{"compound": "GaN", "system": "Pt_Ga center, charge -1, spin 1, about C3v symmetry, nucleus: N with 3 Ga at 1.90 Å and 1 Pt at 2.09 Å, 2.09 Å from the atom with the most spin", "method": "PBEsol on HSE06 geometries", "isotropic part of the nitrogen-14 hyperfine tensor [MHz]": 0.18, "¹⁴N anisotropic hyperfine constant b (A∥ = a + 2b) [MHz]": -1.37, "¹⁴N quadrupole coupling constant e²qQ/h [MHz]": -0.45, "site spin magnetisation (Voronoi-cell integration) [electrons]": 0.088}
{"compound": "C", "space_group": "Fd-3m", "system": "Ge_C-Va_C, charge +1, spin 1/2, about C2h symmetry, nucleus: C with 4 C at 1.53 to 1.54 Å, 4.46 Å from the atom with the most spin, mean of 4 alike", "method": "DD-PBE0 on HSE06 geometries", "¹³C Fermi contact term a [MHz]": 3.06, "dipolar ¹³C hyperfine coupling constant T (A∥ = a_iso + 2T) [MHz]": 0.75, "site spin magnetisation (Voronoi-cell integration) [electrons]": 0.005}